{"compound": "Cu2NiSiSe4", "space_group": "Pmn21", "method": "PBEsol", "magnetic moment [μB per atom]": 0.08}
{"compound": "trigonal Fe2Ga2Se5", "space_group": "P-3m1, trigonal", "method": "PBEsol+SOC", "remark": "not the ground state", "magnetic moment [μB per atom]": 0.81}
{"compound": "trigonal Sr3MgFe2O9", "space_group": "P-3m1, trigonal", "system": "(0001) biaxial strain, ε∥ = -4.5%, ε⊥ = 0", "method": "PBEsol+U", "magnetic moment [μB per atom]": 0.00}
{"compound": "rhombohedral BaNiS2O8", "space_group": "R-3, rhombohedral", "method": "PBEsol", "magnetic moment [μB per atom]": 0.17}
{"compound": "triclinic Sr2LaRuO6", "space_group": "P-1, triclinic", "method": "r2SCAN", "magnetic moment [μB per atom]": 0.30}
{"compound": "Au2CoGeS4", "space_group": "Pmn21", "method": "r2SCAN", "remark": "not the ground state", "magnetic moment [μB per atom]": 0.38}
{"compound": "orthorhombic Eu2BiSb2", "space_group": "Immm, orthorhombic", "system": "ε_[010] = +2%, uniaxial", "method": "r2SCAN", "magnetic moment [μB per atom]": 2.72}
{"compound": "cubic MnFeRhGe", "space_group": "F-43m, cubic", "system": "(111) biaxial strain, ε∥ = -2.4%, ε⊥ = 0", "method": "PBEsol", "magnetic moment [μB per atom]": 1.01}
{"compound": "tetragonal Fe5Co3", "space_group": "I4/mmm, tetragonal", "method": "SCAN+rVV10", "magnetic moment [μB per atom]": 2.37}
{"compound": "rhombohedral Cu2Cr3TaS8", "space_group": "R-3m, rhombohedral", "method": "HSE12", "remark": "not the ground state", "magnetic moment [μB per atom]": 0.64}
{"compound": "tetragonal RuPtCoAl3", "space_group": "P4mm, tetragonal", "system": "(001) biaxial strain, ε∥ = +3%, ε⊥ = 0", "method": "PBEsol", "magnetic moment [μB per atom]": 0.05}
{"compound": "tetragonal Hf4NbFe5", "space_group": "P4/mmm, tetragonal", "system": "(110)-layered antiferromagnetic order", "method": "PBEsol", "magnetic moment [μB per atom]": 0.00}
{"compound": "B2 TiAu", "space_group": "Pm-3m, cubic", "system": "P = 5 GPa", "method": "HSEsol", "magnetic moment [μB per atom]": 0.67}
{"compound": "monoclinic Sr2UCu2S5", "space_group": "C2/m, monoclinic", "system": "ε_[001] = +1%, uniaxial", "method": "LDA", "magnetic moment [μB per atom]": 0.20}
{"compound": "half-Heusler ErNiSb", "space_group": "F-43m", "method": "HSE12s", "magnetic moment [μB per atom]": 1.00}
{"compound": "trigonal MnNiCl6", "space_group": "P-31m, trigonal", "method": "PBEsol", "magnetic moment [μB per atom]": 0.62}
{"compound": "tetragonal TiMn2Fe5", "space_group": "I4/mmm, tetragonal", "system": "ε_biax = -1.5% in the (001) plane", "method": "r2SCAN", "remark": "doubtful", "magnetic moment [μB per atom]": 2.33}
{"compound": "orthorhombic FeMnNi3", "space_group": "Cmcm, orthorhombic", "method": "SOGGA", "magnetic moment [μB per atom]": 1.60}
{"compound": "orthorhombic VBr2I", "space_group": "Ama2, orthorhombic", "system": "moments aligned in the same direction", "method": "r²SCAN+D3(BJ)", "magnetic moment [μB per atom]": 0.50}
{"compound": "monoclinic Na2AlNiO4", "space_group": "P2/m, monoclinic", "method": "mTASK", "remark": "not the ground state", "magnetic moment [μB per atom]": 0.00}
{"compound": "tetragonal BaYbFe4O7", "space_group": "I-4, tetragonal", "method": "mTASK", "remark": "4f moments left out", "magnetic moment [μB per atom]": 1.38}
{"compound": "trigonal Co4Pd3Ni3", "space_group": "P3m1, trigonal", "method": "HSE06", "magnetic moment [μB per atom]": 1.12}
{"compound": "hexagonal CoNiAg2", "space_group": "P-6m2, hexagonal", "method": "PBEsol", "remark": "doubtful: two programs disagree under PBEsol", "magnetic moment [μB per atom]": 0.50}
{"compound": "trigonal Fe2Co9Pd", "space_group": "P3m1, trigonal", "method": "r2SCAN", "magnetic moment [μB per atom]": 1.77}
{"compound": "orthorhombic Sr4TiCoO8", "space_group": "Cmmm, orthorhombic", "system": "P = 12 GPa", "method": "HSE06", "magnetic moment [μB per atom]": 0.07}
{"compound": "rhombohedral Ca2MgRhO6", "space_group": "R-3, rhombohedral", "system": "fixed Sr2MgRhO6 cell", "method": "PBEsol", "magnetic moment [μB per atom]": 0.25}
{"compound": "tetragonal Co2PtNiN", "space_group": "P4/mmm, tetragonal", "system": "P = 10 GPa", "method": "WC", "magnetic moment [μB per atom]": 0.76}
{"compound": "orthorhombic Fe2Au5Si", "space_group": "Pbam, orthorhombic", "method": "optB88-vdW", "remark": "not the ground state", "magnetic moment [μB per atom]": 0.73}
{"compound": "CoPtPd2", "space_group": "I-4m2", "method": "WC", "magnetic moment [μB per atom]": 0.73}
{"compound": "orthorhombic Ni3Co3Ga2", "space_group": "Pmmm, orthorhombic", "system": "ε_biax = +1.2% in the (001) plane", "method": "TASK", "magnetic moment [μB per atom]": 0.71}
{"compound": "CsReCl6", "space_group": "R-3m", "system": "at 3 GPa", "method": "LDA", "magnetic moment [μB per atom]": 0.25}
{"compound": "tetragonal Cr13CoIr2", "space_group": "P4/mmm, tetragonal", "system": "fixed Fe13CoIr2 cell", "method": "PBEsol", "remark": "doubtful", "magnetic moment [μB per atom]": 0.39}